Simulation summary

r²SCAN run on tetragonal Mg₂Ir₂Si in P4/mbm, No. 127 finished: formation enthalpy = -0.60 eV per atom
r²SCAN run on orthorhombic SrPdAl in Pbcm, No. 57 finished: average Bader charge of Sr = 1.27 e, average Bader charge of Pd = -2.17 e, average Bader charge of Al = 0.91 e